Simulation summary

Within rVV10, HfSnPtSe<sub>6</sub> (No. 146) (+1.2% biaxial strain in the (0001) plane) (remark: doubtful: the gap is so narrow that the bands may be crossed or inverted) is found to have a calculated E<sub>gap</sub> of 0.1 eV. 8H-silicon carbide (at 6 GPa) was studied in GFN1-xTB (tight binding), where its calculated E<sub>gap</sub> equals 2.1 eV. In the lab, SiC (8H, P63mc) at ambient pressure shows a band gap of 2.86 eV (indirect, exciton gap). AgCuHgGeS4 (I-4) was studied in MS1, where its calculated E<sub>gap</sub> equals 0.2 eV. Within HSE06, BaRuZnGe<sub>2</sub> (No. 119) is found to have a calculated E<sub>gap</sub> of 0.0 eV. Within DD-r2SCANH, SiPtO<sub>4</sub> (No. 109) is found to have a calculated E<sub>gap</sub> of 3.4 eV. Within optB88-vdW, KTlTeSe<sub>4</sub> (No. 8) (+0.8% biaxial strain in the (001) plane) is found to have a calculated E<sub>gap</sub> of 0.6 eV. BaCuGe<sub>3</sub> (No. 42) was studied in HSE06, where its calculated E<sub>gap</sub> equals 0.0 eV. Within DSH, HfZrS<sub>3</sub>Se (No. 6) (-2% uniaxial strain along [001]) is found to have a calculated E<sub>gap</sub> of 1.6 eV. Within LDA, CuNiCo<sub>4</sub> (No. 216) is found to have a calculated E<sub>gap</sub> of 0.0 eV. Within HISS, ScLa<sub>2</sub>Al<sub>2</sub> (No. 65) is found to have a calculated E<sub>gap</sub> of 0.0 eV. SrSn<sub>4</sub>Se<sub>5</sub> (No. 71) (-2% uniaxial strain along [010]) was studied in LAK, where its calculated E<sub>gap</sub> equals 0.5 eV. Within AK13, wurtzite AlP (P63mc) (-0.8% biaxial strain in the (0001) plane) is found to have a calculated E<sub>gap</sub> of 3.2 eV. In experiments on unstrained AlP (F-43m), the band gap is 2.45 eV (300 K).